Calculated properties

Task: estimate the r2SCAN result for DyAlWO₆ (space group Pna2₁).
Answer: volume 11.0 A^3/atom